Calculated properties

Q: What does DFT (r2SCAN) give for Ba2SrZn6 (P6/mmm, #191)?
A: The colour CIELAB (L*) is 85, the colour CIELAB (a*) is -7, the colour CIELAB (b*) is 15 and the colour CIELAB (C*) is 16.

Q: What does DFT (r2SCAN) give for TiPt2Ga2 (Pmmn, #59)?
A: The colour CIELAB (L*) is 78, the colour CIELAB (a*) is -5, the colour CIELAB (b*) is 3 and the colour CIELAB (C*) is 6.

Task: estimate the DFT (r2SCAN) result for Sc3AgZn2 (P4/mmm).
Answer: colour CIELAB (L*) 74, colour CIELAB (a*) 3, colour CIELAB (b*) 2 and colour CIELAB (C*) 4

Q: What does DFT (r2SCAN) give for V3Sn (Cmcm, #63)?
A: The colour CIELAB (L*) is 78, the colour CIELAB (a*) is 0.00, the colour CIELAB (b*) is 2 and the colour CIELAB (C*) is 2.

Q: What does DFT (r2SCAN) give for Co3Se4 (C2/m, #12)?
A: The colour CIELAB (L*) is 75, the colour CIELAB (a*) is -1, the colour CIELAB (b*) is 4 and the colour CIELAB (C*) is 4.

Task: estimate the DFT (r2SCAN) result for Mg2Pd3Al5 (Cmc2_1, #36).
Answer: colour CIELAB (L*) 85, colour CIELAB (a*) 0.00, colour CIELAB (b*) 5 and colour CIELAB (C*) 5

Q: What does DFT (r2SCAN) give for Ag6AuIn2 (C2/m)?
A: The colour CIELAB (L*) is 90, the colour CIELAB (a*) is 0.00, the colour CIELAB (b*) is 4 and the colour CIELAB (C*) is 4.

Q: What does DFT (r2SCAN) give for Ca2NiIr3Ga4 (P-4m2, #115)?
A: The colour CIELAB (L*) is 83, the colour CIELAB (a*) is 0.00, the colour CIELAB (b*) is 5 and the colour CIELAB (C*) is 5.

Task: estimate the DFT (r2SCAN) result for Ni9SnSi2 (P4/mmm, #123).
Answer: colour CIELAB (L*) 86, colour CIELAB (a*) -2, colour CIELAB (b*) 8 and colour CIELAB (C*) 9

Task: estimate the DFT (r2SCAN) result for Sr2Rh5InB2 (P4/mbm).
Answer: colour CIELAB (L*) 73, colour CIELAB (a*) 1, colour CIELAB (b*) 6 and colour CIELAB (C*) 6

Q: What does DFT (r2SCAN) give for Pt5Cu2Sn (Pbam, #55)?
A: The colour CIELAB (L*) is 85, the colour CIELAB (a*) is 0.00, the colour CIELAB (b*) is 6 and the colour CIELAB (C*) is 7.

Task: estimate the r2SCAN+rVV10 result for Sc5PTe5 (C2/m).
Answer: colour CIELAB (L*) 66, colour CIELAB (a*) -4, colour CIELAB (b*) -2 and colour CIELAB (C*) 4